First-principles data

Compound, System, Theory, Remark, Result
"Ti-substituted In2O3 (Ia-3, 3.12% of In atoms replaced, dopant density 9.5×10²⁰ cm⁻³)", "neutral impurity under periodic boundary conditions, site surrounded by 6 O, site-symmetry group 2, cell held at the undoped r2SCAN lattice, without spin-orbit coupling", r2SCAN, "not checked against measurements; another form is close in energy, and other methods may prefer it", "v_doped/v_undoped (band velocity at the Fermi surface, supercell folding corrected) 0.96; spectral weight of the band crossing E_F after unfolding 96 %; Ti contribution to the band at the Fermi level 1.0 %; projected weight of the undoped band on the atom to be replaced, at the Fermi surface 1.7 %"
"4H-SiC:P (P63mc, [P] = 1.0×10²¹ cm⁻³, 2.08% of C sites)", "ordered array of neutral impurities on hexagonal (h) sites, 4 nearest-neighbor Si, pure host's r2SCAN lattice, local symmetry 3m, spin-orbit coupling neglected", LAK on r2SCAN geometries, "not checked against measurements; another form is close in energy, and other methods may prefer it", "v_doped/v_undoped (band velocity at the Fermi surface, supercell folding corrected) 0.97; spectral weight of the band crossing E_F after unfolding 96 %; P contribution to the band at the Fermi level 2.9 %; projected weight of the undoped band on the atom to be replaced, at the Fermi surface 0.4 %"
F-43m InAs containing 5.6×10²⁰ cm⁻³ of S_As defects (3.12% of As sites), "ordered neutral dopants, r2SCAN+rVV10 lattice parameters of the pristine host, spin-orbit coupling neglected", LAK on r2SCAN geometries, not checked against measurements, "v_doped/v_undoped (band velocity at the Fermi surface, supercell folding corrected) 0.97; spectral weight of the band crossing E_F after unfolding 89 %; S contribution to the band at the Fermi level 1.9 %; projected weight of the undoped band on the atom to be replaced, at the Fermi surface 1.2 %"
2H-MoS2 (P63/mmc) with V on 12.5% of the Mo sites (2.3×10²¹ cm⁻³), "bulk layered crystal, periodic array of neutral dopants, at the undoped r2SCAN+rVV10 lattice, no spin-orbit coupling", HSE06 on r2SCAN+rVV10 geometries, not checked against measurements; the band is ill-defined at some k-points, "v_doped/v_undoped (band velocity at the Fermi surface, supercell folding corrected) 1.02; spectral weight of the band crossing E_F after unfolding 77 %; V contribution to the band at the Fermi level 5.2 %; projected weight of the undoped band on the atom to be replaced, at the Fermi surface 7.7 %"